DFT results

YOs$_{2}$Al$_{2}$B [P4/mmm]
functional: optB88-vdW
ΔE$_{f}$: -0.52 eV per atom

AuAg [Pmmn]
functional: PBEsol
ΔE$_{f}$: -0.04 eV per atom
lab value: Ag0.5Au0.5 (alloy, Fm-3m): formation enthalpy = -0.95 kcal/mol, or -0.0412 eV/atom (solid solution)